DFT results

PET-OMat-S (machine-learned potential) run on antifluorite magnesium germanide, on the lattice of Mg2Si (remark: without LO-TO splitting) finished: highest-frequency Γ mode without LO–TO splitting = 256 cm⁻¹
GGA-PBEsol run on cubic W4PtGaS8 (F-43m, cubic) (remark: without LO-TO splitting) finished: highest-frequency Γ mode without LO–TO splitting = 619 cm⁻¹
Stillinger-Weber (force field) run on hexagonal ordered Hg0.5Zn0.5S (P6_3mc, hexagonal) (remark: without LO-TO splitting) finished: highest-frequency Γ mode without LO–TO splitting = 450 cm⁻¹
GGA-PBEsol run on trigonal CaTiSeO6 (P312, trigonal) (remark: without LO-TO splitting) finished: highest-frequency Γ mode without LO–TO splitting = 679 cm⁻¹
GGA-PBEsol run on orthorhombic ordered In0.75Ga0.25P (Amm2, orthorhombic), +2.25% biaxial strain in the (001) plane, other dimensions held (remark: without LO-TO splitting) finished: highest-frequency Γ mode without LO–TO splitting = 321 cm⁻¹
GGA-PBEsol run on Cu2HgSiS3Se (Cm) (remark: without LO-TO splitting) finished: highest-frequency Γ mode without LO–TO splitting = 487 cm⁻¹
GGA-PBEsol run on Hf3ZrO8 (P-4m2) (remark: without LO-TO splitting) finished: highest-frequency Γ mode without LO–TO splitting = 669 cm⁻¹
PET-OMAD-S+D3(BJ) (machine-learned potential) run on InBr (Cmcm), -1.5% biaxial strain in the (010) plane (remark: without LO-TO splitting) finished: highest-frequency Γ mode without LO–TO splitting = 110 cm⁻¹